crystal	space group	system	experiment	functional	remark	result
Be₅Te₄Se	R3m, No. 160	temperature: 300	-	Boltzmann equation in PET-MAD, on a structure that the potential relaxed and DFT didn't	-	coherence (tunnelling) conductivity normalised to total κL at room temperature (BTE, MLIP force constants) 0.47 %; fraction of the scattering of heat-carrying phonons arising from four-phonon (4ph) processes at room temperature in a Boltzmann transport calculation with a machine learning interatomic potential (MLIP) 9.2 %; phonon mean free path at 50% cumulative lattice thermal conductivity at room temperature (BTE, machine-learning potential) 132.2 nm; κ_lat (a axis, 300 K, MLIP-BTE) 46.65 W m⁻¹ K⁻¹; b-axis lattice thermal conductivity at room temperature (machine-learned interatomic potential, phonon BTE) 46.65 W m⁻¹ K⁻¹; lattice thermal conductivity along [001] at room temperature obtained by solving the BTE with MLIP force constants 33.48 W m⁻¹ K⁻¹
Ba₂HgTe₃	Pnma, No. 62	-	-	r2SCAN	-	bulk modulus K 30 GPa
RbCu3Se2	R-3m	(11-20) surface	-	r2SCAN+rVV10	perhaps lowered by a distortion	E_surf 0.20 J/m²
Sc₂AlC	P6₃/mmc, No. 194	-	-	r2SCAN	-	volume per atom 17.6 A^3/atom
NiCoO₃	R3̄, No. 148	-	-	r2SCAN+U	-	volume per atom 8.9 A^3/atom
Ni₂MnS₃	P6₃/mmc, No. 194	gap: own, wavelength: 193, period: 100, width: 30, height: 150	-	r2SCAN, with independent particles	-	film RI at 193 nm 2.22; k_film(193 nm) 1.62
Rb3Mo2N5	R-3c	-	-	HSE06	-	calculated bandgap energy 2.18 eV
β-ZrI₂	-	-	band gap 0.1 eV (β (WTe2 type), approximate, electrical)	HSE06	-	calculated smallest valence-to-conduction band separation at the same k-point 0.82 eV
Fe₃N	C222₁, No. 20	-	Fe3N (ε, P6322): shear modulus 78 GPa, Young's modulus 203 GPa	r2SCAN	-	G 76 GPa; tensile modulus 197 GPa
Cu₂GaBSe₄	I4̄, No. 82	temperature: 300	-	r2SCAN	-	r2SCAN-BTE phonon thermal conductivity at room temperature, maximised over all directions 5.94 W m⁻¹ K⁻¹; r2SCAN-BTE orientationally averaged lattice thermal conductivity at room temperature in the isotopically pure limit 5.58 W m⁻¹ K⁻¹; τ_4ph⁻¹/τ_tot⁻¹ for heat-carrying modes (r2SCAN-BTE, T = 300 K) 8.5 %; cutoff MFP giving half of the total lattice thermal conductivity at room temperature by the BTE with the r2SCAN meta-GGA 120.5 nm; lattice thermal conductivity κa at room temperature from r2SCAN BTE calculations 5.25 W m⁻¹ K⁻¹; b-axis lattice thermal conductivity at room temperature from the Boltzmann transport equation with r2SCAN 5.25 W m⁻¹ K⁻¹
Ni₂BeSi₂	P3̄m1, No. 164	-	-	r2SCAN	-	volume per atom 11.2 A^3/atom
MgTa₂S₄	Pnnm, No. 58	wavelength: 193	-	HSE06 with independent particles, at long wavelengths	-	HSE06 independent-particle refractive index in the long-wavelength limit 3.19; long-wavelength birefringence in the independent-particle approximation with HSE06 bands 0.671